DFT results

[r²SCAN+rVV10] BaCN2 (Immm): E_f = -1.0 eV/atom [observed: BaCN2 (phase not stated): formation enthalpy = -63.8 kcal/mol (298 K)]
[r2SCAN] Pt3GeSi5 (Imm2): E_f = -0.4 eV/atom